DFT results

compound  case  method  nearest-neighbour Ni_ads–Al_surf distance [angstrom]  shortest bond from adsorbate Ni to surface Ni [angstrom]  nearest-neighbour O_ads–Al_surf distance [angstrom]  C–C bond length in the adsorbate [angstrom]  d_Ni–O of the adsorbed species [angstrom]  d_C–O of the adsorbed species [angstrom]
Ni(dmap) adsorbed on Al/Ni-terminated NiAl(110) precovered with 5.3 Al(CH3) per nm²  0.94 nm² cell, dmap: 1-dimethylamino-2-propoxide  rev-vdW-DF2  2.42  2.45  1.85  1.52  2.10  1.42